DFT results

We ran r²SCAN on Heusler PbPd₂Sc and found that its density of states at the Fermi energy is 0.44 per eV per atom. We ran r²SCAN on LiAgF4 (C2/m) and found that its me*[010] is 0.56 m0, its electron effective mass at 20° from [101] is 1.5 m0 and its electron effective mass at 14° from [101̄] is 40 m0.